Crystal	System	Method	Result
second intermediate in the aqueous cleavage of the Si-O bond of Si(OH)3-OAs(OH)2 (a cluster model of arsenic-doped oxide) by HF2⁻	3 further explicit waters, etchant at 1 mol/L, associative path; at this point: adduct	B3LYP-D4/C-PCM	Si(central)–O(leaving) bond length 1.956 angstrom; new-bond length d(Si–F) 1.695 angstrom; angle θ between the newly formed bond and the bond to the leaving group (LG) 177 °
second intermediate in the aqueous cleavage of the Si-O bond of Si(OH)F2-OSiH3 (a cluster model of SiO2) by H3PO4 with H3O⁺	3 further explicit waters, etchant at 1 mol/L, its parts already together, associative path; at this point: adduct	B3LYP-D4/C-PCM	Si(central)–O(leaving) bond length 1.879 angstrom
fourth intermediate in the aqueous cleavage of the Si-O bond of Si(OSiH3)2(OH)-OSiH3 (a cluster model of SiO2) by NH3	3 further explicit waters, etchant at 1 mol/L, associative path; at this point: adduct	B3LYP-D4/C-PCM	Si(central)–O(leaving) bond length 2.051 angstrom; new-bond length d(Si–N) 1.968 angstrom; angle θ between the newly formed bond and the bond to the leaving group (LG) 83 °
second intermediate in the aqueous cleavage of the Si-O bond of Si(OSiH3)(OH)2-OSiH3 (a cluster model of SiO2) by HF with H3O⁺	3 further explicit waters, etchant at 1 mol/L, its parts already together, associative path; at this point: adduct	B3LYP-D4/C-PCM	Si(central)–O(leaving) bond length 1.662 angstrom; new-bond length d(Si–F) 1.731 angstrom; angle θ between the newly formed bond and the bond to the leaving group (LG) 91 °
the first intermediate in the aqueous cleavage of the Si-O bond of Si(OSiH3)2(NH2)-OSiH3 (a cluster model of silicon oxynitride) by acid hydrolysis with H3O⁺	3 further explicit waters, etchant at 1 mol/L, associative path; at this point: adduct	B3LYP-D4/C-PCM	Si(central)–O(leaving) bond length 1.637 angstrom
third transition state in the aqueous cleavage of the Si-O bond of Si(OPO(OH)2)(OSiH3)2-OSiH3 (a cluster model of SiO2) by HF2⁻	3 further explicit waters, etchant at 1 mol/L, associative path; at this point: Si-O breaks	B3LYP-D4/C-PCM	Si(central)–O(leaving) bond length 2.205 angstrom; magnitude of the imaginary frequency ν‡ 103 1/cm
second transition state in the aqueous cleavage of the Si-O bond of Si(OH)F2-OSiH3 (a cluster model of SiO2) by HO2⁻ (keeping its O-O bond)	3 further explicit waters, etchant at 1 mol/L, associative path; at this point: Si-O forms	B3LYP-D4/C-PCM	Si(central)–O(leaving) bond length 1.675 angstrom; magnitude of the imaginary frequency ν‡ 62 1/cm; length of the partially formed Si-O bond 2.554 angstrom; attack angle relative to the bond to the leaving group 177 °
third intermediate in the aqueous cleavage of the Si-O bond of Si(OSiH3)F2-OSiH3 (a cluster model of SiO2) by water (helped by acetic acid)	3 further explicit waters, etchant at 1 mol/L, associative path; at this point: adduct	B3LYP-D4/C-PCM	Si(central)–O(leaving) bond length 1.909 angstrom
an intermediate of the gas-phase reaction Al(CH3CH(CH3)O)(CH3)2 + cyclo[OSiH2OSiH2OSiH2] → Al(OSiH2OSiH2OSiH2OCH(CH3)2)(CH3)2	singlet, with both the old and the new bonds; second reactant: a molecular model of a siloxane ring of three Si; surface modeled: silica	ωB97X-D3(BJ)	Si–O distance (bond formed in the reaction) 1.92 angstrom; MBO(Si–O) for the bond formed during the reaction 0.54
second intermediate in the aqueous cleavage of the Si-O bond of Si(OSiH3)2(CH3)-OSiH3 (a cluster model of a low-k organosilicate) by water	3 further explicit waters, in pure water, associative path; at this point: adduct	B3LYP-D4/C-PCM	Si(central)–O(leaving) bond length 1.777 angstrom
second intermediate in the aqueous cleavage of the Si-O bond of SiF3-OB(OH)3⁻ (a cluster model of borosilicate glass) by water (helped by H3PO4)	3 further explicit waters, etchant at 1 mol/L, associative path; at this point: adduct	B3LYP-D4/C-PCM	Si(central)–O(leaving) bond length 1.657 angstrom
initial intermediate in aqueous-phase Si–O bond breaking by HF2⁻ in the Si(OSiH3)F2–OSiH3 cluster model of SiO2	3 further explicit waters, etchant at 1 mol/L, associative path; at this point: adduct	B3LYP-D4/C-PCM	Si(central)–O(leaving) bond length 1.665 angstrom